With r²SCAN, we obtain for the fluorine-on-oxygen substitutional defect in InGaZnO₄ (amorphous, 270 K/ps cooling) (Fermi energy set to the CBM, with respect to ½F₂ and ½O₂) (remark: a learned potential made the glass; not checked against measurements) a root-mean-square deviation of the formation energy from its site average, charge +1 of 0.34 eV.